Calculated properties

Formula & Case & Theory & Remark & Result \\
\hline
Ti-doped stepped Mo(321) (one substitutional dopant in the top plane) & - & r2SCAN+rVV10 on rescaled rev-vdW-DF2 geometries & the same calculation in rev-vdW-DF2 missed its lab check on pure metals & substitution energy (Ti taken from solid Ti, Mo returned to solid Mo) -0.91 eV; segregation energy (from the like site 4.0 Å deep, negative if this site is favored) -0.05 eV \\
one arsenic atom incorporated on the nickel sublattice of NiSi at 1.7 Å below the Ni/Si-terminated (111) face & axes b < a < c & BEEF-vdW on rescaled rev-vdW-DF2 geometries & the same calculation in rev-vdW-DF2 missed its lab check on pure metals; metastable, as the impurity lies over 1 eV lower away from the site & substitution energy (As taken from gaseous AsH3 minus 3/2 H2, Ni returned to ferromagnetic solid Ni) 1.89 eV \\
substitutional Sn at the Ni site 0.2 Å below the Al/Ni-terminated NiAl(110) surface & Sn relaxes off the site & BEEF-vdW on rescaled rev-vdW-DF2 geometries & the same calculation in rev-vdW-DF2 missed its lab check on pure metals & substitution energy (Sn taken from solid α-Sn, Ni returned to ferromagnetic solid Ni) 0.34 eV; segregation energy (from the like site 4.2 Å deep, negative if this site is favored) -3.33 eV \\
Cl in place of one Cu atom 5.4 Å below the Cu(100) surface & - & r2SCAN+rVV10 on rescaled rev-vdW-DF2 geometries & the same calculation in rev-vdW-DF2 missed its lab check on pure metals & substitution energy (Cl taken from gaseous HCl minus ½ H2, Cu returned to solid Cu) 2.38 eV \\
single Al-for-Mo substitution 4.6 Å deep in the Mo/Si-terminated (110) slab of tetragonal MoSi$_{2}$ & - & r2SCAN+rVV10 on rescaled rev-vdW-DF2 geometries & the same calculation in rev-vdW-DF2 missed its lab check on pure metals & substitution energy (Al taken from solid Al, Mo returned to solid Mo) 3.51 eV \\
single boron atom substituted into the ruthenium lattice 2.1 Å beneath the (0001) face & - & BEEF-vdW on rescaled rev-vdW-DF2 geometries & the same calculation in rev-vdW-DF2 missed its lab check on pure metals & substitution energy (B taken from gaseous BH3 minus 3/2 H2, Ru returned to solid Ru) 0.74 eV; segregation energy (from the like site 4.2 Å deep, negative if this site is favored) -0.38 eV \\
Ge_Ni in NiSi$_{2}$(111) (Si-terminated, site depth 3.8 Å) & - & rev-vdW-DF2 & this method missed its lab check on pure metals & substitution energy (Ge taken from solid Ge, Ni returned to ferromagnetic solid Ni) 3.73 eV \\
single ruthenium atom substituted into the iridium lattice 4.4 Å beneath the (111) face & - & r2SCAN+rVV10 on rescaled rev-vdW-DF2 geometries & the same calculation in rev-vdW-DF2 missed its lab check on pure metals & substitution energy (Ru taken from solid Ru, Ir returned to solid Ir) -0.18 eV \\
single tungsten atom substituted into the rhodium lattice 1.2 Å beneath the (110) face & - & rev-vdW-DF2 & this method missed its lab check on pure metals & substitution energy (W taken from solid W, Rh returned to solid Rh) -1.29 eV; segregation energy (from the like site 5.2 Å deep, negative if this site is favored) -0.19 eV \\
Ru in place of one Al atom 4.7 Å below the Al-terminated θ-CuAl2(001) surface & - & RPBE on rescaled rev-vdW-DF2 geometries & the same calculation in rev-vdW-DF2 missed its lab check on pure metals & substitution energy (Ru taken from solid Ru, Al returned to solid Al) -0.15 eV \\
Ag in place of one Ir atom 0.8 Å below the Si-terminated IrSi(011) surface & axes b < a < c & RPBE on rescaled rev-vdW-DF2 geometries & the same calculation in rev-vdW-DF2 missed its lab check on pure metals & substitution energy (Ag taken from solid Ag, Ir returned to solid Ir) 0.95 eV; segregation energy (from the like site 3.5 Å deep, negative if this site is favored) -0.49 eV \\
one B-for-Si substitution 4.1 Å deep in NbSi$_{2}$(10$\bar{1}$2) with Si termination & - & rev-vdW-DF2 & this method missed its lab check on pure metals & substitution energy (B taken from gaseous BH3 minus 3/2 H2, Si returned to solid Si) 0.59 eV \\
Hf in place of one Si atom 3.1 Å below the Si-terminated C54-TiSi2(111) surface & axes a < b < c & RPBE on rescaled rev-vdW-DF2 geometries & the same calculation in rev-vdW-DF2 missed its lab check on pure metals; the clean surface is partly reconstructed & substitution energy (Hf taken from solid Hf, Si returned to solid Si) 0.76 eV; segregation energy (from the like site 4.4 Å deep, negative if this site is favored) -0.46 eV \\
Al-for-Nb substitution in amorphous Ni$_{60}$Nb$_{40}$ & mean over sites & RPBE on r2SCAN geometries & not checked against measurements; a learned potential made the glass; only 2 sites gave a value & substitution energy (against bulk Al and bulk Nb) -0.52 eV \\
Ru in place of one Si atom 3.1 Å below the Ni-terminated δ-Ni2Si(100) surface & axes b < a < c & RPBE on rescaled rev-vdW-DF2 geometries & the same calculation in rev-vdW-DF2 missed its lab check on pure metals; the clean slab may be magnetic; a whole plane shifted sideways, so it may depend on the slab's size & substitution energy (Ru taken from solid Ru, Si returned to solid Si) 2.86 eV \\
Ir-for-Cu substitution in amorphous Cu$_{50}$Zr$_{50}$ & mean over sites & r²SCAN & not checked against measurements; a learned potential made the glass & substitution energy (against bulk Ir and bulk Cu) -1.63 eV \\
substitutional Mg at the Sc site 2.6 Å below the Al/Sc-terminated Al$_{3}$Sc(111) surface & - & RPBE on rescaled rev-vdW-DF2 geometries & the same calculation in rev-vdW-DF2 missed its lab check on pure metals & substitution energy (Mg taken from solid Mg, Sc returned to solid Sc) 1.67 eV; segregation energy (from the like site 4.9 Å deep, negative if this site is favored) -0.36 eV \\